Simulation summary

Compound	Symmetry	Theory	Result
orthorhombic La₃RuTe	No. 62	r2SCAN+rVV10	nearest neighbours (La–Ru) 2.43 Å; nearest neighbours (La–Te) 3.38 Å
orthorhombic SeS	No. 19	r2SCAN+rVV10	mean Bader basin volume (Se) 27.2 Å³; mean Bader basin volume (S) 25.1 Å³
orthorhombic LaRh₂Pt₃	No. 65	r²SCAN	states at Fermi level with spin-orbit coupling 0.70 per eV per atom; cohesive energy with spin-orbit coupling 5.63 eV/atom
hexagonal CaFe₆Ge₆	No. 191	r²SCAN	electrons per atom (filled shells, Fe 3d) 6.8; band centre from the Fermi level (filled shells, Fe 3d) -2.85 eV; electrons per atom (filled shells, Ge 4s) 1.5; band centre from the Fermi level (filled shells, Ge 4s) -9.19 eV; electrons per atom (filled shells, Ge 4p) 3.1; band centre from the Fermi level (filled shells, Ge 4p) -3.88 eV